DFT results

As measured, SiB3 (rhombic) has a density of 2.52 g/cm³. With r2SCAN, we obtain for SiB3 [Cmmm] a D_calc of 2.48 g cm⁻³, an atomisation energy per atom of 5.79 eV atom⁻¹ and a DOS at the Fermi level of 0.037 per eV per atom.
Calculations on Ar2BiMoF6 [Fm-3m] with r2SCAN+U (remark: the magnetic order is undecided) yield a magnetic moment of 0.0 μ_B/atom.
Calculations on Na2MnF5 [P-1] with r2SCAN+U+rVV10 (remark: the magnetic order is undecided) yield a maximum magnetic moment on an individual atom of 3.26 μ_B, a Js of 0.46 T and a lowest energy among non-FM spin configurations, referenced to FM of 0.0 meV per magnetic atom.
Calculations on Mn3ZnC [Pm-3m] with r2SCAN yield a D_calc of 6.43 g cm⁻³, an E_compound − E_competing phases of -26 meV per atom, an atomisation energy per atom of 3.87 eV atom⁻¹ and a DOS at the Fermi level of 0.38 per eV per atom.
Calculations on Li2YBiI6 [P21/m] with HSE06 yield a theoretical electronic band gap of 1.6 eV.
Calculations on Pb2(OH)Cl3·4H2O [P1] (spin polarisation off) with r2SCAN+rVV10 yield an average volume per atom of 14 Å3/atom.
With PBE, we obtain for Sr2SeIBr [P21/m] a D_calc of 3.71 g cm⁻³, an E_compound − E_competing phases of 15 meV per atom and an atomisation energy per atom of 3.69 eV atom⁻¹.
Calculations on CaMnGe2O6 [C2/c] with r2SCAN yield an E_f of -2.2 eV atom⁻¹.
Calculations on LiLu5S8 [C2/m] with an optimally tuned hybrid (PBE-based, with a spin-orbit correction) yield a theoretical lowest direct band gap minus fundamental band gap from the optimally tuned hybrid of 0.00 eV.
Calculations on Sr2Fe2N3 [C2/c] with PBE yield an average volume per atom of 17 Å3/atom.
Calculations on La(OH)3·5H2O [Cm] (compare: mixture) with PBE yield a PBE-optimized volume of 9.92 Å3/atom and a formation energy (DFT-PBE) of -1.312 eV atom⁻¹.
With r2SCAN+U, we obtain for Li3FeO4 [P2/c] a D_calc of 3.57 g cm⁻³ and an E_compound − E_competing phases of -17 meV per atom.
Calculations on YbNiSb2 [P4/nmm] with PBE yield an E_f of -0.6 eV atom⁻¹.
Calculations on ZrMnRh2 [Fm-3m] with r2SCAN yield a G-modulus of 67 GPa and a modulus of elasticity of 178 GPa.
Calculations on NiHf(BO3)2 [R-3] with PBE yield a D_calc of 5.95 g cm⁻³, an E_compound − E_competing phases of 49 meV per atom and an atomisation energy per atom of 6.58 eV atom⁻¹.
Calculations on Li3Mn2O4 [P-42c] with r2SCAN yield a magnetic moment of 0.1 μ_B/atom.